Calculated properties

[PBEsol] Ag-Ga-Al compound Ag3GaAl2 (space group Pmmn), (010) surface, 13.1 Å slab: electron work function = 4.16 eV
[r2SCAN] lanthanum ruthenium silicide LaRuSi2 (space group P2_1/m), (010) surface, 6.1 Å slab: electron work function = 3.70 eV
[MS-PBEl] V-Pd compound V5Pd (space group C2/m), (110) surface, 11.4 Å slab: electron work function = 3.56 eV
[r2SCAN] Ag2ClF2 (001) (space group Fddd), 4.7 Å slab: electron work function = 6.62 eV